DFT results

clean Ir(111), surface Ir atom (bonded to 9 Ir, and to Cl and Si of the adsorbate; 0.1 Å above the adsorbate-free surface's top heavy atom) beside reacted SiHCl3 (split into Cl2Si (on Ir), H (on Ir) and Cl (on Ir)), adsorbate coverage of 0.98 per nm² / r2SCAN ΔSCF on r2SCAN+rVV10 geometries (remark: its lab check passed, but had no case like this; other products may be lower) / Ir 4f7/2 core-level binding energy relative to E_F (calibrated against one experimental peak) 60.46 eV / iridium 4f7/2 core-electron binding energy shift (ΔCEBE) from the same level in the substrate -0.34 eV / initial-state component of the Ir 4f7/2 binding energy shift with respect to the substrate line -0.32 eV / ΔBE_final(Ir 4f7/2) vs. substrate peak -0.02 eV